* amorphous SiO2 with 4.1 OH per nm², band of the O-H stretch of OH bonded to Si (2 modes per cell) at the reacting site before the step O-H* + O-Ru(C5H5)* → (O)2Ru* + CpH (earlier: RuCp2 binds at O-H and loses Cp as CpH), 1.5 nm² cell: rev-vdW-DF2 (remark: not checked against measurements; one small patch, and a learned potential made the glass) infrared intensity per cell for polarization perpendicular to the surface 40 km/mol